We ran r2SCAN on Sc<sub>2</sub>IrGa [P4/mmm] and found that its Im ε<sub>inter</sub> at ħω = 3 eV is 12 and its Im ε<sub>inter</sub> at ħω = 5 eV is 13.
When BaIn<sub>2</sub>PaCl<sub>8</sub> [Pmmm] is calculated with r2SCAN+rVV10, the hole effective mass along the a axis is 16 m_e.
We ran r2SCAN on YPdZnSi<sub>2</sub> [I-4m2] and found that its unscreened plasma frequency is 4.49 eV, its RMS Fermi velocity is 8.24 ×10⁵ m/s, its ρλ is 20.4 ×10⁻¹⁶ Ω m², its lowest plasma frequency ω<sub>p</sub> is 4.13 eV, its ω<sub>p</sub>,max is 4.67 eV and its ρ × λ (best axis) is 20.1 ×10⁻¹⁶ Ω m².
We ran r2SCAN on CrFe2Ru [P4/mmm] and found that its d ln μ/d ln V of the magnetic moment μ is 1.28 and its K is 148 GPa.
When LaMgRh<sub>2</sub>Ga<sub>2</sub> [P-3m1] is calculated with r2SCAN, the CIELAB lightness L* is 77, the CIE 1976 a* coordinate is 3, the CIELAB b* is 5 and the CIELAB chroma C* is 6.
We ran r2SCAN on Ca<sub>3</sub>PtSn<sub>5</sub> [P-62m] and found that its unscreened plasma frequency is 4.15 eV, its RMS Fermi velocity is 6.64 ×10⁵ m/s, its ρλ is 20.0 ×10⁻¹⁶ Ω m², its lowest plasma frequency ω<sub>p</sub> is 3.42 eV, its ω<sub>p</sub>,max is 4.47 eV and its ρ × λ (best axis) is 17.7 ×10⁻¹⁶ Ω m².
When Mg5Ga2Bi [I4/mcm] is calculated with r2SCAN, the cell volume per atom is 22.4 Å³ per atom.
When Ca<sub>2</sub>Au<sub>4</sub>Ga<sub>3</sub>Ge [P-4m2] is calculated with r2SCAN, the real dielectric function ε<sub>1</sub>(633 nm) is -14 and the absorptive part ε<sub>2</sub> of the complex permittivity for 633 nm light is 14.